| Crystal | Symmetry | System | Method | Remark | Isotropic ¹³C hyperfine coupling a [MHz] | Axial ¹³C hyperfine coupling b (A∥ = a + 2b) [MHz] |
|---|---|---|---|---|---|---|
| 4H-SiC | P63mc | pair made of Si on the C site and a substitutional Cl impurity at the C site, 4H polytype, charge +2, spin 1/2, on the hexagonal site of C and the quasi-cubic site of C, about Cs symmetry, nucleus: C with 4 Si at 1.87 to 1.89 Å, 4.38 Å from the atom with the most spin | r2SCAN on HSE06 geometries | in a test radical the isotropic part was over 25% off the all-electron value | 24.5 | 1.60 |